Computed values

According to r²SCAN+rVV10, non-crystalline As0.4Te0.34Se0.26 (remark: a learned potential made the glass) has an optical relative permittivity ε_opt of 12.6 and a static relative permittivity of 19.6.
According to r²SCAN with HSE06's shift, ITZO glass (In:Zn:Sn = 44:39:17) (remark: a learned potential made the glass) has a refractive index n at λ = 633 nm of 2.112.
According to r2SCAN meta-GGA, amorphous Al60Si32B8 oxynitride with 50% N (remark: a learned potential made the glass) has a static relative permittivity of 7.754.
At the r²SCAN+rVV10 level, non-crystalline Zr0.84Ti0.16O2 (remark: a learned potential made the glass; this method failed its lab check; its conductivities tend to be low) shows a thermal conductivity at 100 K from Allen-Feldman theory of 0.496 W m⁻¹ K⁻¹, a thermal conductivity at 150 K from Allen-Feldman theory of 0.719 W m⁻¹ K⁻¹, a thermal conductivity at 200 K from Allen-Feldman theory of 0.878 W m⁻¹ K⁻¹, a thermal conductivity at 250 K from Allen-Feldman theory of 0.990 W m⁻¹ K⁻¹, a thermal conductivity at 400 K from Allen-Feldman theory of 1.16 W m⁻¹ K⁻¹ and a thermal conductivity at 500 K from Allen-Feldman theory of 1.22 W m⁻¹ K⁻¹.
According to r2SCAN meta-GGA, amorphous Fe39Co31B20Al10 (remark: a learned potential made the glass) has a mass density of 7.17 g/cm^3.
At the r²SCAN+rVV10 level, amorphous Ti60Si20La14Hf6 oxide (remark: a learned potential made the glass; this method failed its lab check; its conductivities tend to be low) shows a thermal conductivity at 600 K from Allen-Feldman theory of 1.11 W m⁻¹ K⁻¹.
According to r²SCAN+rVV10, non-crystalline O0.4545Hf0.1818Si0.1818N0.1818 (remark: a learned potential made the glass; this method failed its lab check; its conductivities tend to be low) has a harmonic Allen-Feldman heat conductivity at 300 K of 0.652 W m⁻¹ K⁻¹ and an α(300 K) of 0.303 mm²/s.
At the r2SCAN meta-GGA level, amorphous Al62Y31La7 oxide (remark: a learned potential made the glass) shows a static relative permittivity of 12.826.
According to r2SCAN meta-GGA, a-Fe0.748Co0.05Nb0.02Ag0.002B0.18 (remark: a learned potential made the glass) has a mass density of 7.50 g/cm^3.
At the r²SCAN with HSE06's shift level, non-crystalline Al0.47P0.28Si0.25O1.905 (remark: a learned potential made the glass) shows a computed optical gap E_opt from Tauc extrapolation of 6.900 eV and a refractive index n at λ = 633 nm of 1.508.
According to r2SCAN meta-GGA, amorphous Cu64La23Mg13 (remark: a learned potential made the glass; this method failed its lab check) has a total thermal conductivity κ at 300 K of 6.05 W m⁻¹ K⁻¹, an electronic contribution to the thermal conductivity at 300 K of 5.68 W m⁻¹ K⁻¹ and a κ_ph at 300 K of 0.37 W m⁻¹ K⁻¹.
According to HSE06 hybrid DFT, Hf substituting for Ti in non-crystalline O0.6667Ti0.3333 (averaged over sites) (remark: this method failed its lab check; a learned potential made the glass) has a charge-state transition level (+1/0) referenced to the VBM of 0.81 eV and a charge-state transition level (+1/0) under the CBM of 3.43 eV.